crystal  symmetry  system  theory  remark  result  observed
LiNbO3-type zinc metatitanate  R3c  -  SG4  -  computed maximum gap around the Fermi energy 2.860 eV; computed HOMO-LUMO energy gap ΔE<sub>HL</sub> 2.860 eV  ZnTiO3 (R-3): band gap = 3.1 eV
Cs<sub>2</sub>PdTe<sub>2</sub>(010) surface  Immm  16.4 Å film  r²SCAN  -  conduction band minimum below the vacuum level 3.35 eV  -
SiGeO4  I-4  -  PBEsol+D3(BJ)  -  V/N 14.8 Å^3/atom  -
CaGa<sub>2</sub>Al  Pnma  -  HSE06  doubtful: it includes the strain energy of another functional's geometry  E<sub>form</sub> -0.42 eV per atom  -
Ir3PtGe4  Pm  Sb substituting for Ge (next to 4 Ir and 2 Pt), 1 in 16  BEEF-vdW  doubtful: it includes the strain energy of another functional's geometry  energy of substitution 0.28 eV  -
MnPd<sub>4</sub>Cu<sub>2</sub>Ni<sub>2</sub>  Imm2  -  HSE06  doubtful: it includes the strain energy of another functional's geometry  E<sub>form</sub> -0.27 eV per atom  -
Mg<sub>2</sub>Zn<sub>2</sub>Al  -  slab model of the (100) surface, about 13 Å thick (on the ordered crystal's own axes)  PBEsol  -  E<sub>vac</sub> − E<sub>F</sub> 3.83 eV  -
cubic magnesium nitride  -  Ni<sub>Mg</sub> defect, 1 in 24  MS-PBEl  doubtful: it includes the strain energy of another functional's geometry  energy of substitution 2.44 eV  -
YZrAs  I4/mmm  neutral Zr vacancy, 30-atom cell  r²SCAN  -  average outward breathing displacement of the defect's nearest neighbours -0.110 angstrom; largest host-atom relaxation distance 0.343 angstrom  -
MgCdTe<sub>2</sub>(110) surface  Pmc2<sub>1</sub>  4.0 Å film  r²SCAN  -  specific surface energy 0.26 J m⁻²  -
AuAsTe(001) surface  C2/m  11.8 Å film  HSE06  -  E<sub>vac</sub> − E<sub>F</sub> 4.82 eV  -
Au5Ag  Cmmm  -  PET-MAD-S 1.6 (machine-learned potential)  -  E<sub>form</sub> -0.02 eV per atom  -